* rhombohedral Ti2SiN (space group R-3m): GGA-PBEsol (remark: without LO-TO splitting) highest zone-center phonon frequency 627 cm-1
* orthorhombic Al3GaP2As2 (space group Amm2), +0.8% uniaxial strain along [100]: r²SCAN energy relative to the unstrained cell 0.551 meV/atom, uniaxial stress, positive in tension 1.018 GPa
* rhombohedral In4GaP3Sb2 (space group R3m), +1.6% biaxial strain in the (11-20) plane, other dimensions held: HSE energy relative to the unstrained cell 5.663 meV/atom, mean in-plane stress, positive in tension 2.051 GPa
* monoclinic Li2LaRhO4 (space group P2/m): SevenNet-l3i5 (machine-learned potential) volume 12.1 Å³/atom
* chi-WCo3, -1% biaxial strain in the (0001) plane: LDA net magnetic moment 0.13 μB/atom
* tetragonal Zr2Si2TeSe (space group P4mm): r²SCAN density of states within about 0.2 eV of the Fermi level 0.132 states/eV per atom
* CuAu5As2 (space group I4/mmm): r²SCAN volume 28.2 Å³/atom
* monoclinic Sc2BN3 (space group C2/m): GGA-PBEsol density of states within about 0.4 eV of the Fermi level 0.134 states/eV per atom
* rhombohedral Ga2Al3As4P (space group R3m): r²SCAN formation energy -0.58 eV/atom
* orthorhombic Nb11Cu (space group Immm): SevenNet-0 (machine-learned potential) bulk modulus 167 GPa
* monoclinic Sr2Ca2Zn2BiAs3 (space group Cm): r2SCAN+D3(BJ)-ATM formation energy -1.10 eV/atom
* zinc-blende ZnS (space group F-43m): PBEsol+D3(BJ) calculated smallest direct gap 2.196 eV; vs measured: band gap 3.68 eV (cubic, 298 K)
* rhombohedral VAu3 (space group R-3m): optB86b-vdW net magnetic moment 0.85 μB/atom
* V2MoPd (space group P4/nmm), on the lattice of V2MoAu: r²SCAN phonon-limited resistivity at 300 K 26.2 μΩ cm
* C15 TaV2, -3% uniaxial strain along [110], other dimensions held: HSE (remark: without LO-TO splitting) highest zone-center phonon frequency 352 cm-1
* tetragonal CaIrGa3 (space group I4mm): LDA density of states within about 0.2 eV of the Fermi level 0.464 states/eV per atom